{"compound": "gas-phase protolysis TaHCp2Cl2 + HCl → TaCp2Cl3 + H2", "method": "r²SCAN-D4//ωB97X-D3(BJ)", "remark": "the same calculation in ωB97M-V missed its lab check on activation energies", "activation enthalpy at 298 K (from separated reactants, singlet path) [kJ/mol]": 73.2}
{"compound": "monoclinic ZrO2", "space_group": "P21/c", "system": "C on O's site next to Cl on O's site, charge 0, spin 1/2, on the O site with 4 Zr at a mean 2.21 Å and the O site with 3 Zr at a mean 2.09 Å, about C1 symmetry, nucleus: Zr with 6 O at 2.09 to 2.23 Å, 1 C at 2.27 Å and 1 Cl at 3.24 Å, 2.27 Å from the atom with the most spin", "method": "PBEsol on HSE06 geometries", "remark": "this charge is never the stable one", "quadrupole coupling eQVzz/h of ⁹¹Zr [MHz]": 25.5, "net spin on the atom (in its Voronoi cell) [electrons]": 0.009}
{"compound": "titanium (Ti)", "space_group": "P63/mmc, no. 194", "system": "free-standing (0001) slab, 1.39 nm thick,, 6 atomic layers", "method": "DFT (r2SCAN)", "remark": "magnetic here, unlike the bulk, perhaps spuriously", "relaxed interlayer spacing (layers 1 and 2 from the top) [Å]": 2.198, "relaxed interlayer spacing (layers 2 and 3 from the top) [Å]": 2.413, "relaxed interlayer spacing (layers 3 and 4 from the top) [Å]": 2.268}
{"compound": "amorphous GaZnO_x (Ga/Zn = 2/1)", "system": "O atom (neighbours Ga at 1.86 Å (which has 4 O), Ga at 1.89 Å (4 O), Ga at 1.95 Å (3 O); 3.18 Å from the defect) at an O vacancy (charge 0; the missing O was bonded to 2 Ga and 1 Zn; nearest metals Zn at 1.6 Å, Ga at 1.7 Å, Ga at 2.4 Å, Ga at 3.1 Å and Ga at 3.2 Å)", "method": "DFT (r2SCAN)", "remark": "not checked against measurements; a learned potential made the glass; with the core hole its sign may differ", "initial-state O 1s binding-energy shift (relative to its element's mean in the defect-free film) [eV]": 0.18, "initial-state O 1s binding-energy shift (relative to the same atom without the defect) [eV]": -0.45}
{"compound": "bare Pt(111) surface", "system": "ordered monolayer of the amine C12H27N (R-NH2 → RNH2*, R = dodecyl)", "method": "BEEF-vdW on rev-vdW-DF2 geometries", "remark": "not checked against measurements; a small difference, which magnifies errors", "reaction energy per added molecule (on going from 3.75 to 4.28 per nm², negative if favourable) [eV]": 0.2, "reaction energy per added molecule (on going from 4.28 to 5.00 per nm², negative if favourable) [eV]": -0.2}
{"compound": "CH3CH2OH* → CH3CHOH* + H* on Rh(111) with 2.5 Me-amd per nm²", "system": "1.57 nm² cell, Me-amd: N,N'-dimethylacetamidinate", "method": "rev-vdW-DF2", "remark": "not checked against measurements", "reaction energy (each species adsorbed separately) [eV]": -0.02}
{"compound": "initially clean Al(110) with 2.2 O atoms added per nm²", "system": "recoil ejection of O from the surface, kick along the outward normal to the O atom, which has 3 O-Al bonds to the surface and is outermost, 0.90 nm² cell at 0 K, one trajectory after a recoil of 9.691 eV", "method": "r²SCAN molecular dynamics", "kinetic energy of the O along the normal (at 5.07 fs) [eV]": 8.60, "kinetic energy of the O along the normal (at 10.69 fs) [eV]": 6.29, "kinetic energy of the O along the normal (at 16.22 fs) [eV]": 4.31, "kinetic energy of the O along the normal (at 24.2 fs) [eV]": 2.98, "kinetic energy of the O along the normal (at 33.48 fs) [eV]": 2.11, "kinetic energy of the O along the normal (at 44.23 fs) [eV]": 1.56}
{"compound": "α-cristobalite SiO2(101) with 4.9 single silanols per nm²", "system": "reaction O-WCl4* + BEt3 → O-WEtCl3* + BEt2Cl (ligand swap with a co-reactant; following O-H* + WCl5 → O-WCl4* + HCl; the grafted W is bonded to one O and one OH of the surface), 1.63 nm² cell", "method": "r²SCAN+rVV10", "remark": "not checked against measurements; the reference surface relaxed to a lower form", "activation barrier (from the adsorbed state) [eV]": 1.02, "transition-state energy (relative to the separated reactants) [eV]": 0.41, "reverse barrier (from the adsorbed products) [eV]": 0.59, "overall barrier (largest rise from any state to a later one, desorption included) [eV]": 1.02}
{"compound": "clean Ge(111)-2×2 adatom surface", "system": "reaction SiH3Cl(g) → SiH3* + Cl* (dissociative adsorption; SiH3 goes to the Ge rest atom and Cl to the Ge adatom) at an adatom and the nearest rest atom (bare Ge and bare Ge), 1.66 nm² cell", "method": "r²SCAN+rVV10", "Si-Ge distance at the transition state (a bond that the reaction forms) [Å]": 2.65, "Cl-Ge distance at the transition state (a bond that the reaction forms) [Å]": 2.63, "Si-Cl distance at the transition state (a bond that the reaction breaks) [Å]": 2.37, "lower bound on the transition state's imaginary frequency [cm-1]": 133}
{"compound": "amorphous InGaO_x (In/Ga = 1/5)", "system": "O atom (neighbours Ga at 1.86 Å (which has 4 O), Ga at 1.91 Å (5 O), In at 2.14 Å (6 O); 3.73 Å from the defect) at an O vacancy (charge +2; the missing O was bonded to 1 In and 2 Ga; nearest metals Ga at 2.5 Å, In at 2.7 Å, In at 3.4 Å, Ga at 3.6 Å and Ga at 3.7 Å)", "method": "r²SCAN with half a core hole", "remark": "such values missed their lab check; a learned potential made the glass; includes a lasting rearrangement of the glass", "shift of the onset of the O K-edge absorption (relative to the same atom without the defect) [eV]": -0.77, "shift of the centroid of the O K-edge absorption (relative to the same atom without the defect) [eV]": -0.01}
{"compound": "additional silicon atom in the amorphous Ru72B28 matrix", "system": "relaxed from the largest voids, mean over sites", "method": "DFT (r2SCAN)", "remark": "a learned potential made the glass", "Bader charge of Si (at rest) [e]": 1.09, "Bader volume of Si (at rest) [Å³]": 8.4, "magnetic moment of Si (at rest) [μB]": 0, "distance from Si to its nearest atom (at rest) [Å]": 2.23}
{"compound": "rutile GeO2 (P42/mnm) containing 7.5×10²⁰ cm⁻³ substitutional Ce on Ge sites (2.08% site fraction)", "system": "neutral dopant array, unrelaxed cell (undoped r2SCAN lattice), site symmetry mmm, SOC off", "method": "TASK on r²SCAN geometries", "remark": "not checked against measurements; another form is close in energy, and other methods may prefer it", "calculated mean energy of the Ce f level in the gap (above the valence band edge) [eV]": 3.05, "calculated bottom of the Ce f level in the gap (above the valence band edge) [eV]": 2.84, "calculated top of the Ce f level in the gap (above the valence band edge) [eV]": 3.19, "filling of the Ce f level in the gap [%]": 0.0, "share on Ce of the Ce f level in the gap [%]": 98}
{"compound": "amorphous In-Ga-Zn oxide (In:Ga:Zn = 1:3:2)", "system": "O atom (of those within 4 Å) whose 1s level changes most at an O vacancy (charge +2)", "method": "LAK on r²SCAN geometries", "remark": "such values missed their lab check; a learned potential made the glass; some sites include a lasting rearrangement of the glass", "size of the quadrupole coupling C_Q of ¹⁷O (mean over 33 sites) [MHz]": 4.07, "size of the quadrupole coupling C_Q of ¹⁷O (lowest of 33 sites) [MHz]": 1.88, "size of the quadrupole coupling C_Q of ¹⁷O (highest of 33 sites) [MHz]": 6.64, "scatter (1σ) of the size of the quadrupole coupling C_Q of ¹⁷O (over 33 sites) [MHz]": 1.27}
{"compound": "cubic calcium fluoride", "system": "oxygen at the fluorine position complexed with a fluorine interstitial (O_F–F_i), in its lowest form at each charge", "method": "DFT (r2SCAN)", "remark": "not checked against measurements", "relaxation volume (charge -1, Fermi level at the valence band top) [Å³]": 10.1, "relaxation volume (charge -1, Fermi level at the conduction band bottom) [Å³]": -0.6}
{"compound": "(100)-oriented Si slab with a 2×1 reconstruction and every dimer atom singly terminated by Cl", "system": "one impact of a neutral 50 eV Ar atom, incident at 30° from the normal, on a line that passes 1.64 Å from Cl 1.9 Å above the top and 1.67 Å from Si at the top, slab at 0 K, at the moment of the greatest force on the projectile", "method": "r²SCAN+rVV10 on r²SCAN geometries", "remark": "not checked against measurements; one trajectory, not a mean", "potential energy (relative to the slab at rest and the projectile far away) [eV]": 22.73}
{"compound": "(0001)-oriented wurtzite Al0.67Sc0.33N between shorted (110)-oriented molybdenum electrodes", "system": "8 cation planes thick, ordered alloy with zigzag chains of the rarer cation, bcc Mo strained to fit the film, single domain, with Y in place of all the outermost cations at its top interface", "method": "PBEsol on r²SCAN+rVV10 geometries", "remark": "not checked against measurements; an interface reacted; carriers spilled into the film in r2SCAN+rVV10, so barriers and fields reflect a pinned band edge, not the interface; such voltages were far off in lab checks, mostly with the wrong sign", "built-in voltage (top electron barrier minus bottom, at zero displacement field) [V]": -0.54}
{"compound": "Cu(CF3C(O)CC(CF3)O)(vtms) adsorbed on Al/Cu-terminated θ-CuAl2(101)", "system": "vtms: vinyltrimethylsilane, SiC5H12", "method": "rev-vdW-DF2", "remark": "a bond is so stretched that an adsorbate may be little more than its pieces", "net Bader charge on the adsorbate [e]": -2.02, "work function change on adsorption (one adsorbate per 1.88 nm²) [eV]": -0.05, "highest harmonic wavenumber of the adsorbate [cm-1]": 3127}
{"compound": "F-terminated α-Al2O3(0001) (10.2 F/nm²)", "system": "reaction Al* + 3 F* + CH4(g) → Al vacancy + AlF2(CH3)(g) + HF(g) at a top Al atom (originally bonded to 3 F and 3 O), in a rebuilt form of the surface, 1.37 nm² cell", "method": "RPBE//r²SCAN+rVV10", "remark": "r2SCAN+rVV10 missed its lab check on which materials etch; the surface has many rebuilt forms, and lower ones may exist", "overall reaction energy per atom removed [eV]": 4.41}
{"compound": "PtAl", "space_group": "P213, no. 198", "system": "free-standing (100) slab, 0.73 nm thick,, 6 atomic layers, both faces Al/Pt-terminated and cut 0.92 Å above the next Al/Pt layer, with 4.2 F atoms/nm² adsorbed in an ordered layer on the top face, 300 K, current along the more conductive in-plane <100> axis", "method": "RPBE on rescaled r²SCAN geometries", "remark": "not checked against measurements", "ballistic conductance per width (Fermi level shifted by -0.2 eV) [G₀/nm]": 3.81, "ballistic conductance per width (Fermi level shifted by -0.1 eV) [G₀/nm]": 3.52, "ballistic conductance per width (Fermi level shifted by +0.1 eV) [G₀/nm]": 3.79, "ballistic conductance per width (Fermi level shifted by +0.2 eV) [G₀/nm]": 4.02}
{"compound": "amorphous InGaZnO4 generated with a cooling rate of 3 K/ps", "system": "Ga atom (bonded to 4 O at 1.80 to 2.00 Å), defect-free, quenched sample 6", "method": "HSE06 on r²SCAN geometries", "remark": "such values missed their lab check; a learned potential made the glass", "quadrupole coupling C_Q of ⁷¹Ga [MHz]": 24.8}
{"compound": "Hf(NH)Cl2(ads) → HfNCl2(ads) + H(ads) on HfN(100) with mixed Hf/N termination", "method": "r²SCAN+rVV10//rev-vdW-DF2", "remark": "the same calculation in rev-vdW-DF2 missed its lab check; the barrier may be too low, as DFT didn't follow the whole path", "activation barrier from the adsorbed reactant [eV]": 1.02}
{"compound": "niobium nitride (NbN)", "space_group": "P-6m2, no. 187", "system": "iron diffusion via vacancies, on N's site, paired with a vacancy of N", "method": "DFT (r2SCAN)", "remark": "not checked against measurements", "solute-vacancy binding energy (positive if they attract) [eV]": 2.05}
{"compound": "rutile GeO2 (P42/mnm) with Mo at 6.25% of the Ge positions and a dopant density of 2.2 × 10²¹ /cm³", "system": "periodic array of neutral dopants, at the undoped r2SCAN lattice, no spin-orbit coupling", "method": "LAK on r²SCAN geometries", "remark": "not checked against measurements", "calculated mean energy of the lowest majority-spin Mo d level in the gap (above the valence band edge) [eV]": 0.96, "calculated bottom of the lowest majority-spin Mo d level in the gap (above the valence band edge) [eV]": 0.86, "calculated top of the lowest majority-spin Mo d level in the gap (above the valence band edge) [eV]": 1.03, "filling of the lowest majority-spin Mo d level in the gap [%]": 100, "share on Mo of the lowest majority-spin Mo d level in the gap [%]": 79}
{"compound": "the first transition state in the aqueous cleavage of the Si-O bond of SiF3-OZr(OH)3 (a cluster model of a silicate of Zr) by HF", "system": "3 further explicit waters, etchant at 1 mol/L, associative path; at this point: Si-F forms", "method": "ωB97M-V/SMD//B3LYP-D4", "Si-O Wiberg bond order (bond to the leaving group)": 0.86, "intrinsic atomic orbital charge on the central Si [e]": 2.06, "intrinsic atomic orbital charge on the leaving O [e]": -0.95, "Si-F Wiberg bond order (forming bond)": 0.15}
{"compound": "aqueous cleavage of the Si-O bond of SiF-O at a corner of the cube Si8O12, whose other corners bear H (a cluster model of SiO2) by F⁻", "system": "3 further explicit waters, etchant at 1 mol/L, associative path", "method": "LC-ωPBE-D3(BJ)/SMD//B3LYP-D4", "remark": "this method missed its lab check; the change with temperature is unreliable", "log10 of the Eyring rate per bond in s⁻¹ (80 °C, 1 mol/L of etchant)": -0.5}
{"compound": "RhSi", "space_group": "Pnma", "system": "Nb migration by the vacancy mechanism, on Rh's site, paired with a vacancy of Rh, axes b < a < c", "method": "DFT (r2SCAN)", "remark": "this method missed its lab check; may not be converged with the cell's size; an upper bound", "activation energy of diffusion at a fixed vacancy concentration [eV]": 2.51}
{"compound": "S on Si's site with added H near the interface of SiO2 on Si(001)", "system": "4.0 Å into the Si from interface 1", "method": "TASK", "remark": "one site in one model; shallow levels aren't counted", "stable charge with the Fermi level at the VBM of Si [e]": 1, "stable charge with the Fermi level at the CBM of Si [e]": 0.00}
{"compound": "oxygen interstitial (O_i) in a-In-Ga-Zn-O with In:Ga:Zn = 1:2:1", "system": "mean over sites", "method": "DFT (r2SCAN)", "remark": "a learned potential made the glass; not checked against measurements; it may sooner change its charge at some sites; a lower hop is often missed", "lowest single-hop barrier (charge -2, the spare oxide ion moves on) [eV]": 0.85}
{"compound": "4H-silicon carbide", "system": "magnesium at the silicon position complexed with scandium at the silicon position (MgSi–ScSi), 4H polytype, charge 0, spin 3/2, on the hexagonal site of Si and the quasi-cubic site of Si, about Cs symmetry, nucleus: Sc with 4 C at 2.10 to 2.15 Å, part of the defect, 2.1 Å from the atom with the most spin", "method": "r²SCAN on HSE06 geometries", "remark": "not checked against measurements; the ground state is unsure", "quadrupole coupling eQVzz/h of ⁴⁵Sc [MHz]": 9.47}
{"compound": "Y-doped polar orthorhombic HfO2 (Pca2₁) with Y on 6.25% of cation sites and charge-compensating vacancies on 1.56% of O sites", "system": "(111) film at -3% biaxial strain, one quasi-random Hf30Y2O63 cell, uniform polarization reversal with oxygen crossing the cation planes, through Pbcm", "method": "DFT (LDA)", "remark": "not checked against measurements", "switching barrier [meV per formula unit]": 138.8, "energy of the reversed state relative to the start, with the dopants left in place [meV per formula unit]": 11.1, "spontaneous polarization (half the charge switched along c) [μC/cm²]": 66.5}
{"compound": "amorphous InZnO_x (In/Zn = 1/2)", "system": "O atom (bonded to 4 Zn at 1.93 to 1.98 Å), defect-free, quenched sample 3", "method": "HSE06 on r²SCAN geometries", "remark": "such values missed their lab check; a learned potential made the glass", "quadrupole coupling C_Q of ¹⁷O [MHz]": -2.49}
{"compound": "C2H4 adsorbed on bare TiN(111), ending in Ti", "system": "coverage 1.08 per nm², intact", "method": "r²SCAN+rVV10", "remark": "this method missed its lab check; the slab's magnetism is unchecked; the slab's magnetism is probably much exaggerated; at best metastable, as a reacted form is lower in r2SCAN+rVV10", "adsorption energy (negative if bound) [eV]": -2.70}